crystal; case; method; remark; result
NiCp(NO) adsorbed on Al-terminated NiAl(100); -; rev-vdW-DF2; "this method missed its lab check on binding energies; an adsorbate's ring lies on the surface, and has nearly left its metal"; "adsorption free energy in the harmonic approximation at 200 °C and 10 Pa -2.51 eV; adsorption free energy in the harmonic approximation at 300 °C and 10 Pa -2.22 eV; adsorption free energy in the harmonic approximation at 400 °C and 10 Pa -1.94 eV"
Ti(N(CH3)2)2Cl2 on Ti5Si3(0001) with a mixed Si/Ti termination; -; rev-vdW-DF2; this method missed its lab check on binding energies; "adsorption free energy in the harmonic approximation at 200 °C and 10 Pa -1.69 eV; adsorption free energy in the harmonic approximation at 300 °C and 10 Pa -1.35 eV; adsorption free energy in the harmonic approximation at 400 °C and 10 Pa -1.01 eV"
Si-terminated HfSi(210) (lattice constants b < c < a) with adsorbed SiFI3; -; rev-vdW-DF2; "this method missed its lab check on binding energies; an adsorbate has partly split; some starts fell apart, so it may be short-lived"; "adsorption free energy in the harmonic approximation at 200 °C and 10 Pa -1.47 eV; adsorption free energy in the harmonic approximation at 300 °C and 10 Pa -1.22 eV; adsorption free energy in the harmonic approximation at 400 °C and 10 Pa -0.97 eV"
RuCp2 adsorbed on Ru(0001); -; rev-vdW-DF2; this method missed its lab check on binding energies; adsorption free energy in the harmonic approximation at 200 °C and 10 Pa 0.05 eV
Rh(acac)(cod) adsorbed on Rh(211); acac: acetylacetonate, cod: 1,5-cyclooctadiene; rev-vdW-DF2; this method missed its lab check on binding energies; "adsorption free energy in the harmonic approximation at 200 °C and 10 Pa -2.12 eV; adsorption free energy in the harmonic approximation at 300 °C and 10 Pa -1.80 eV; adsorption free energy in the harmonic approximation at 400 °C and 10 Pa -1.49 eV"
Al(C2H5)2F adsorbed on Al-terminated D023-ZrAl3(110); -; RPBE//rev-vdW-DF2; "the same calculation in rev-vdW-DF2 missed its lab check on binding energies; some starts fell apart, so it may be short-lived"; "adsorption free energy in the harmonic approximation at 200 °C and 10 Pa 0.71 eV; adsorption free energy in the harmonic approximation at 300 °C and 10 Pa 1.00 eV; adsorption free energy in the harmonic approximation at 400 °C and 10 Pa 1.29 eV"
AlH(CH3)I adsorbate on Al/Cu-terminated θ-phase CuAl2(101); -; r2SCAN+rVV10//rev-vdW-DF2; the same calculation in rev-vdW-DF2 missed its lab check on binding energies; "adsorption free energy in the harmonic approximation at 200 °C and 10 Pa -0.59 eV; adsorption free energy in the harmonic approximation at 300 °C and 10 Pa -0.32 eV; adsorption free energy in the harmonic approximation at 400 °C and 10 Pa -0.05 eV"
Al(CH3)3 on Al-terminated Ni2Al3(10-11); -; optB88-vdW//rev-vdW-DF2; "the same calculation in rev-vdW-DF2 missed its lab check on binding energies; some starts fell apart, so it may be short-lived"; "adsorption free energy in the harmonic approximation at 200 °C and 10 Pa 0.17 eV; adsorption free energy in the harmonic approximation at 300 °C and 10 Pa 0.44 eV; adsorption free energy in the harmonic approximation at 400 °C and 10 Pa 0.70 eV"
Al(CH3)2Cl on the (001) face of Al/Cu-terminated η2-CuAl in the b < c < a setting; -; optB88-vdW//rev-vdW-DF2; the same calculation in rev-vdW-DF2 missed its lab check on binding energies; "adsorption free energy in the harmonic approximation at 200 °C and 10 Pa -0.26 eV; adsorption free energy in the harmonic approximation at 300 °C and 10 Pa 0.02 eV; adsorption free energy in the harmonic approximation at 400 °C and 10 Pa 0.30 eV"